Computed values

Formula & Symmetry & System & Theory & Lowest zone-centre optic mode frequency (negative when imaginary) [cm^-1] \\
\hline
CdZn$_2$S$_2$Se & C222 & ε$_{biax}$ = +0.5% in the (001) plane & PET-MAD-S 1.6 (machine-learned potential) & 35.75 \\